Calculated properties

At the r²SCAN (CP2K, on a learned potential's structure, basis: DZVP) level, Si migration along O-Si⁴⁺-O at the Si(001)/SiO2 interface (model A, around site 16, Si-O-Si angles 140° and 162°) shows an energy after the jump minus energy before of 1.23 eV.
According to HSE06 (VASP, on relaxed structures), the As hop via O-Si⁴⁺-O (Si(111)/SiO2 interface, model A, around site 14, ∠Si-O-Si 139°/118°, strain +0.1%) has a ΔEf referenced to the same atom in the Si crystal of 1.66 eV.
At the r²SCAN (CP2K, on a learned potential's structure, mesh ang: 27, transmission mesh ang: 130) level, the Σ9(221) GB in Cu shows a grain boundary specific resistivity of 0.246 fΩ m².
According to the mean of r²SCAN and BEEF-vdW, the oxygen left on a one-atom-thick palladium overlayer on the (0001) face of ruthenium by an exposure of 30 L to O2 at 200 K has a ΔE_ads for the last O atoms to adsorb of -0.77 eV and an average E_ads of O of -0.76 eV.
At the CCSD(T) (PySCF, basis: cc-pwCVTZ, core: correlated) level, the insertion of Al(SiH3) into H3C-SiH3 shows a S–T gap of the attacking species of 141.36 kJ/mol.
According to CCSD(T) at the basis limit, the reaction of HF with (H3C)3Si-OH has an energy barrier of 0.968 eV and a ΔE of -0.518 eV.
According to r²SCAN (our DFT code, on VASP's structure, k points: 4), As substituting for Ge in plane 5 (site 3, 3 Ge and 1 Si neighbors) at the a-Ti0.50(Si,Ge)0.50/Si0.5Ge0.5 interface, sample 9 has a segregation energy ΔE_seg vs. bulk of -0.24 eV and a ΔΦBn of -0.750 eV.
According to r²SCAN (VASP, unrelaxed, k points: 4), the P-for-Si substitution at plane 5, site 4 (4-fold coordinated by Si) in a-Ti0.50Si0.50-on-Si contact sample 14 has a segregation energy ΔE_seg vs. bulk of -0.1 eV and a ΔΦBn of -0.618 eV.
At the r²SCAN (VASP, relaxed, k points: 3) level, wide sample 4 of the Si/amorphous Ti0.50Si0.50 junction with Si replaced by B at site 1 of the film (coordination shell of 2 Ti and 4 Si) shows a segregation energy ΔE_seg vs. bulk of -1.08 eV, a ΔΦBn of -0.006 eV and a ΔV on dopant incorporation of -9.01 Å^3.
According to CCSD(T) at the basis limit, FH2Si–Cl bond activation via CH(NH2) insertion has an entrance-channel well depth of 3.47 kJ/mol, a ΔE‡_ins of -45.08 kJ/mol and an energy change of the reaction of -112.79 kJ/mol.
At the HSE06 (our DFT code, on a learned potential's structure, coarse mesh) level, a Σ13(320) iridium grain boundary with chlorine replacing the host atom at the large-volume site shows a segregation energy normalized by the number of defects of -3.52 eV.
At the LDA (CP2K, unrelaxed, basis: double-ζ polarised, mesh ang: 28, reach ang: 12, transmission mesh ang: 130) level, the Ru bicrystal boundary on (20-21) shows a grain boundary specific resistivity of 0.477 fΩ m².
According to the mean of r²SCAN and BEEF-vdW, oxygen adsorbed on Th(111) strained by -3% (remark: may be unconverged) has a Δφ(θ = 1/4 ML) of 0.00 eV.
At the HSE06 (VASP, on a learned potential's structure, coarse mesh) level, the Σ17(530) GB of Cu with O inserted in cavity 1 shows a segregation energy normalized by the number of defects of -1.25 eV.
At the LDA (CP2K, on a learned potential's structure) level, a Σ3 (110) twist boundary in copper with interstitial sulfur at position 1 shows a grain boundary specific resistivity of 0.523 fΩ m².
At the DFT-HSE06 level, O hopping along Si³⁺-AlH(for O)-Ge(for Si³⁺) at a Si(110)/SiO2 interface, model D (across 13: Si-O-Si 137°) shows a ΔEf referenced to the same atom in the Si crystal of -2.14 eV and an energy after the jump minus energy before of 1.61 eV.
According to r²SCAN (VASP, relaxed), Sb substituting for Si in atomic plane 5 of the interface between amorphous Ni0.50(Si,Ge)0.50 and Si0.5Ge0.5 (site 2, coordinated by 3 Ge and 1 Si, sample 4) has a segregation energy ΔE_seg vs. bulk of -0.62 eV, a ΔΦBn of -0.944 eV and a ΔV on dopant incorporation of 9.44 Å^3.
At the DFT-r2SCAN level, the Sn-for-Si substitution at plane 3, site 1 (4-fold coordinated by Si) in a-Ti0.50Si0.50-on-Si contact sample 7 shows a ΔV on dopant incorporation of 8.15 Å^3, an energy remaining after the dopant is removed of -3e-05 eV and a magnitude of the irreversible volume change left after dopant removal of 0.12 Å^3.
According to HSE06 (CP2K, on a learned potential's structure), O migration along the O-Si⁴⁺-O path in a-SiO2 (model A, site 80, Si-O-Si angles 138° and 171°) has a ΔEf referenced to the same atom in the Si crystal of 4.54 eV.
According to r²SCAN (VASP, relaxed, force limit: 0.01), C at void site 1 (no neighbors) in the film of an a-Ti0.33Si0.67/Si contact (sample 4) has a segregation energy ΔE_seg vs. bulk of -0.13 eV, a ΔΦBn of -0.042 eV and a ΔV on dopant incorporation of 2.51 Å^3.
At the r²SCAN (our DFT code, cutoff ev: 700, free layers: 2, k points: 12, layers: 4) level, the O-covered Os–Ir–Os(0001) surface under a strain of +2% shows an E_ads(O) from 1/2 to 1 ML of -1.94 eV.
According to HSE06+SOC, the Sn-for-Si substitution at plane 3, site 1 (4-fold coordinated by Si) in a-Mo0.33Si0.67-on-Si contact sample 3 has a segregation energy ΔE_seg vs. bulk of 0.21 eV and a ΔΦBn of -0.087 eV.
According to DFT-r2SCAN, a Mo Σ3(111) grain boundary with a vacancy at the loose site (2-fold supercell) has an excess volume per unit area of 0.294 Å and a grain boundary specific resistivity of 0.874 fΩ m².
According to CCSD(T) at the basis limit, H3C-SiH3 bond activation by insertion of GeH2 has a ΔE‡_ins of 73.87 kJ/mol, an energy change of the reaction of -148.74 kJ/mol and a S–T gap of the attacking species of 112.28 kJ/mol.
At the r²SCAN (our DFT code, four layers) level, an O adlayer on a monolayer Y film on Lu(0001) under an imposed strain of +2% shows an adsorption energy of atomic oxygen at 1/4 monolayer coverage of -6.42 eV.
According to DFT-HSE06, P diffusion along Si⁴⁺–O–Si⁴⁺ in a-SiO2 (model F, site 2, ∠Si–O–Si = 113°, q = +1) has a formation energy E_f with respect to the atom in crystalline silicon and a host of the same charge of -1.43 eV.
According to r²SCAN (VASP, unrelaxed), the As-for-Si substitution at plane 4, site 1 (4-fold coordinated by Si) in a-Ti0.33Si0.67-on-Si contact sample 3 has a segregation energy ΔE_seg vs. bulk of -0.26 eV and a ΔΦBn of -0.905 eV.
At the r²SCAN (our DFT code, free layers: 2, k points: 12, layers: 4, spin orbit: False) level, the O-covered Al–Pt–Al(111) surface under a strain of +2% shows an E_ads(O) from 1/2 to 1 ML of -5.74 eV.
At the a tunnelling model on HSE06+SOC level, B for Ge in the film (site 3, with 5 Ti and 2 Ge as neighbours) at a contact of amorphous Ti0.50(Si,Ge)0.50 on Si0.5Ge0.5, sample 3 shows a log10(contact resistivity in ohm-cm²) of -8.74.
At the r²SCAN (VASP, on a learned potential's structure, coarse mesh) level, a (10-15) GB in Ru with S occupying interstitial site 3 and O substituting for Ru at the expanded site shows a segregation energy normalized by the number of defects of -1.45 eV.
At the DFT-r2SCAN level, Ga substituting for Si in atomic plane 1 of the interface between amorphous Ti0.50(Si,Ge)0.50 and Si0.5Ge0.5 (site 1, coordinated by 2 Ge and 2 Si, sample 13) shows a ΔV on dopant incorporation of 2.37 Å^3, an energy remaining after the dopant is removed of 0.00044 eV and a magnitude of the irreversible volume change left after dopant removal of 0.013 Å^3.
According to LDA (CP2K, on a learned potential's structure, mesh ang: 28, transmission mesh ang: 130), a Σ5(310) grain boundary in Mo with C in hole 1 and C in hole 3 and S for its roomy atom and S for its tight atom, in a 3-fold cell has a grain boundary specific resistivity of 1.245 fΩ m².